Calculated properties

The Ru_C defect in cubic diamond (carbon) (charge +1, spin 1/2, about D2d symmetry, nucleus: C with 4 C at 1.51 to 1.56 Å, 2.58 Å from the atom with the most spin, mean of 8 alike) was studied in HSE06, where its ¹³C Fermi contact term a equals 7.01 MHz, its ¹³C anisotropic hyperfine parameter b (A∥ = a + 2b) equals 1.47 MHz, its net spin within the atom's Voronoi cell equals 0.006 electrons, its local s-channel spin population (PAW-sphere projection) equals 0.001 electrons and its integrated p spin density inside the atomic PAW sphere equals 0.004 electrons.